Calculated properties

crystal & case & method & remark & result \\
\hline
SiHF$_{2}$* dissociation to SiF$_{2}$* + H* at the (321) surface of molybdenum & - & optB88-vdW//rev-vdW-DF2 & not checked against measurements & reaction energy E$_{rxn}$, non-interacting separate adsorbates -0.27 eV \\
a-InGaZnO (In:Ga:Zn = 5:1:3) & O atom (bonded to 2 In and 1 Ga at 1.84 to 2.14 Å), quenched, defect-free, sample ID 2 & HSE06 on r2SCAN geometries & such values missed their lab check; a learned potential made the glass & ¹⁷O C_Q 5.67 MHz \\